Calculations on BiZnCl5 (C2/c) with r2SCAN+rVV10 yield a nearest-neighbour Zn–Cl distance of 2.26 angstrom and a nearest-neighbour Bi–Cl distance of 2.70 angstrom.
With DFT (r2SCAN), we obtain for Al₄PdSr (Pmma, No. 51) a C11 of 135 GPa, a C12 of 50.0 GPa, a C13 of 25.7 GPa, a C22 of 145 GPa, a C23 of 42.6 GPa and a C33 of 54.5 GPa.
Calculations on WTl₂Cl₂F₄ (C2/m, No. 12) with r2SCAN+U yield a magnetic moment of 0.00 μB per atom.
Calculations on ZnFe₂Ti₂ (Immm, No. 71) with DFT (r2SCAN) yield an interband part of Im ε(ω) at a photon energy of 3 eV of 22 and an interband part of Im ε(ω) at a photon energy of 5 eV of 7.3.
With DFT (r2SCAN), we obtain for HfHgGeO₅ (C2/c, No. 15) a Ge quadrupolar coupling magnitude of 21.4 MHz and a max. NQR freq. (Ge) of 3.53 MHz.
With hybrid DFT (HSE06), we obtain for In₃LaSe₆ (P2₁/m, No. 11) a computed direct band gap of 1.10 eV and a computed band gap including spin-orbit coupling of 0.99 eV.
Calculations on WEu₃O₆Cl₃ (P6₃/m, No. 176) with DFT (r2SCAN) yield a mean Bader basin volume V_Bader of Eu of 14.9 Å³, a mean Bader basin volume V_Bader of W of 8.9 Å³, a mean Bader basin volume V_Bader of O of 11.6 Å³ and a mean Bader basin volume V_Bader of Cl of 23.6 Å³.
Calculations on GaFeAg₂O₄ (P3̄m1, No. 164) with r2SCAN+U yield a maximum spin moment within an atomic sphere of 3.99 Bohr magnetons.
With DFT (r2SCAN), we obtain for Ga₃Ta₄Zr₂C₃ (C2/c, No. 15) a Zr-4d N(EF) per eV per Zr atom of 0.39, a Ta-5d N(EF) per eV per Ta atom of 0.45, a Ga-4s N(EF) per eV per Ga atom of 0.017, a Ga-4p N(EF) per eV per Ga atom of 0.14 and a C-2p N(EF) per eV per C atom of 0.059.
Calculations on GeB₂F₈ (C2/m, No. 12) with r2SCAN+rVV10 yield an effective mass of electrons of 2.10 m_0.
Calculations on Ni₄TiSc₂Si₄ (Immm, No. 71) with DFT (r2SCAN) yield a nearest-neighbour Ni–Si distance of 2.30 angstrom, a nearest-neighbour Ti–Si distance of 2.67 angstrom and a nearest-neighbour Sc–Ni distance of 2.76 angstrom.
Calculations on Fe₆TiSi₅ (Immm, No. 71) with DFT (r2SCAN) yield a 3d orbital population per Ti atom (occupied states) of 3.1, an EF-referenced center of mass of the occupied Ti 3d partial DOS of -3.56 eV, a 3d orbital population per Fe atom (occupied states) of 7.2, an EF-referenced center of mass of the occupied Fe 3d partial DOS of -2.76 eV, a 3p orbital population per Si atom (occupied states) of 2.8 and an EF-referenced center of mass of the occupied Si 3p partial DOS of -5.92 eV.
With r2SCAN+rVV10 shifted to the HSE06 gap, we obtain for C₄H₁₁GaN₂S₂ (P2₁/c, No. 14) a lowest photon energy with direct absorption coefficient α_dir ≥ 1 μm⁻¹ of 5.08 eV, a computed absorption onset energy minus bandgap of 0.20 eV, a lowest photon energy with direct absorption coefficient α_dir ≥ 10 μm⁻¹ of 5.61 eV, a direct absorption coefficient at 589 nm of 0.00 per μm and a limiting efficiency of a 0.5-micrometre-thick solar cell based on the direct absorption spectrum of 0.0 %.
Calculations on Cu₄EuAs₂ (R3̄m, No. 166) with DFT (r2SCAN) yield a CIELAB lightness L* of 73, a redness (a*) of -1, a colour coordinate b* of 3 and a CIELAB chroma of 3.
Calculations on Mo₂ULi₂O₁₀ (P1̄, No. 2) with hybrid DFT (HSE06) yield a computed band-gap energy of 4.62 eV.
Calculations on Ni₃CoNb₂ (P6₃/mmc, No. 194) with DFT (r2SCAN) yield a (ρλ)_max (worst transport axis) of 12.4 ×10⁻¹⁶ Ω m² and a spin polarization P of the electric current of 26 %.